Task: estimate the r²SCAN result for CaAg2WS4 (P-1, no. 2).
Answer: volume per atom 21 Å³/atom

Q: What does r²SCAN give for LiBeSc5V2N8 (P3m1)?
A: The volume per atom is 10 Å³/atom.

Task: estimate the r2SCAN+rVV10 result for Al2BiSb (Pna21).
Answer: volume per atom 30 Å³/atom

Q: What does r2SCAN+U+rVV10 give for Co(SO4)F (P-1, no. 2)?
A: The volume per atom is 12 Å³/atom.

Task: estimate the HSE result for MgZnSi2As4 (I-4).
Answer: volume per atom 23 Å³/atom

Q: What does r2SCANh give for Li31Mg7Mn6N26 (P1, no. 1)?
A: The volume per atom is 10 Å³/atom.

Q: What does r2SCAN+rVV10 give for Hg3As4O12Br2 (P-1)?
A: The volume per atom is 16 Å³/atom.

Task: estimate the r2SCAN+U result for LaMnHfO5 (Pbam, no. 55).
Answer: volume per atom 13 Å³/atom